Within DFT (r2SCAN), Sr2Mg6Au3 (space group P-62m) is found to have an Au 5d electron count per atom (filled states) of 9.9 and an occupied Au 5d band center relative to the Fermi level of -4.92 eV.
Within DFT (r2SCAN), ZrTa2N4 (space group Cmcm) is found to have a density of states at the Fermi energy including spin-orbit interaction of 0.43 per eV per atom and a cohesive energy Ec including the spin-orbit interaction of 7.12 eV/atom.
Within r²SCAN+rVV10, C22H26Cd2N8O18 (space group P-1) is found to have a G-modulus of 9.6 GPa, an E-modulus of 25.3 GPa, a lateral contraction ratio ν of 0.32, a crystal density of 2.04 g/cc, a bulk modulus B of 19.3 GPa and a universal anisotropy index A^U of 3.6.
TiNiRhGe (space group I-4m2) was studied in DFT (r2SCAN), where its calculated E_gap equals 0.00 eV.
Sr2Ag3InSb4 (space group P-4m2) was studied in r²SCAN+rVV10, where its Sr 4d partial density of states at the Fermi level per eV per Sr atom equals 0.10, its Ag 4d partial density of states at the Fermi level per eV per Ag atom equals 0.032, its In 5s partial density of states at the Fermi level per eV per In atom equals 0.21, its In 5p partial density of states at the Fermi level per eV per In atom equals 0.14, its Sb 5s partial density of states at the Fermi level per eV per Sb atom equals 0.039 and its Sb 5p partial density of states at the Fermi level per eV per Sb atom equals 0.25.
MnPd6Zn (space group P4/mmm) was studied in DFT (r2SCAN), where its Mn 3d electron count per atom (filled states) equals 5.4, its occupied Mn 3d band center relative to the Fermi level equals -2.94 eV, its Pd 4d electron count per atom (filled states) equals 9.4, its occupied Pd 4d band center relative to the Fermi level equals -2.67 eV, its Zn 3d electron count per atom (filled states) equals 10 and its occupied Zn 3d band center relative to the Fermi level equals -7.00 eV.
ScMn6Sn6 (space group P6/mmm) was studied in DFT (r2SCAN), where its density of states at the Fermi energy including spin-orbit interaction equals 0.55 per eV per atom.
Within DFT (r2SCAN), KCuPdO2 (space group Imma) is found to have a ΔE(VB1–VB2) of 0.14 eV.